Task: estimate the PBEsol on HSE06 geometries result for Sr incorporated on the La sublattice adjacent to Hf incorporated on the La sublattice (Sr<sub>La</sub>–Hf<sub>La</sub>) in hexagonal La<sub>2</sub>O<sub>3</sub> (space group P-3m1) (charge +1, spin 1/2, about C1 symmetry, nucleus: La with 7 O at 2.34 to 2.80 Å, 2.8 Å from the atom with the most spin) (remark: a lower, rearranged state exists).
Answer: net spin within the atom's Voronoi cell -0.006 electrons

Q: What does HSE06 hybrid DFT give for Ta incorporated on the Hf sublattice adjacent to In incorporated on the Hf sublattice (Ta<sub>Hf</sub>–In<sub>Hf</sub>) in m-HfO<sub>2</sub> (charge +1, spin 1/2, about C1 symmetry, nucleus: Ta with 7 O at 1.93 to 2.25 Å, part of the defect, 3.71 Å from the atom with the most spin)?
A: The net spin within the atom's Voronoi cell is -0.001 electrons, the site-projected net spin of s character (PAW sphere) is -0.001 electrons and the d-orbital spin population in the atom's PAW sphere is -0.001 electrons.

Q: What does HSE06 hybrid DFT give for vanadium (V, which isn't a vacancy) on Si's site next to a vacancy of C in 4H-SiC (space group P63mc) (4H polytype, charge +2, spin 1/2, on the hexagonal site of C and the quasi-cubic site of Si, about Cs symmetry, nucleus: Si with 4 C at 1.88 to 1.90 Å, 3.23 Å from the atom with the most spin, mean of 2 alike)?
A: The net spin within the atom's Voronoi cell is 0.004 electrons, the site-projected net spin of s character (PAW sphere) is 0.001 electrons and the atomic p spin population ρ<sub>p</sub> (PAW sphere) is 0.002 electrons.

Task: estimate the HSE06 hybrid DFT result for F in an interstitial position adjacent to F incorporated on the O sublattice (F<sub>i</sub>–F<sub>O</sub>) in monoclinic ZrO<sub>2</sub> (charge -1, spin 1/2, on the O site with 3 Zr at a mean 2.09 Å, about C1 symmetry, nucleus: Zr with 7 O at 2.07 to 2.32 Å, 3.37 Å from the atom with the most spin).
Answer: net spin within the atom's Voronoi cell 0.074 electrons, site-projected net spin of s character (PAW sphere) 0.006 electrons and d-orbital spin population in the atom's PAW sphere 0.054 electrons

Q: What does HSE06 hybrid DFT give for Se on Si's site next to Zn on Si's site in diamond cubic Si (space group Fd-3m) (charge +1, spin 1/2, about Cs symmetry, nucleus: Si with 3 Si at 2.32 to 2.35 Å and 1 Zn at 2.40 Å, with the most spin, mean of 2 alike) (remark: probably depends on the cell's size)?
A: The net spin within the atom's Voronoi cell is 0.153 electrons, the site-projected net spin of s character (PAW sphere) is 0.007 electrons, the atomic p spin population ρ<sub>p</sub> (PAW sphere) is 0.065 electrons and the d-orbital spin population in the atom's PAW sphere is 0.002 electrons.

Q: What does HSE06 hybrid DFT give for O in an interstitial position adjacent to F in an interstitial position (O<sub>i</sub>–F<sub>i</sub>) in zinc-blende Si<sub>0.5</sub>Ge<sub>0.5</sub> (an ordered alloy, charge 0, spin 1/2, about Cs symmetry, nucleus: Si with 4 Ge at 2.39 to 2.40 Å, 5.95 Å from the atom with the most spin) (remark: this charge is never the stable one; sensitive to the k-mesh)?
A: The net spin within the atom's Voronoi cell is 0.022 electrons, the site-projected net spin of s character (PAW sphere) is 0.002 electrons, the atomic p spin population ρ<sub>p</sub> (PAW sphere) is 0.007 electrons and the d-orbital spin population in the atom's PAW sphere is 0.001 electrons.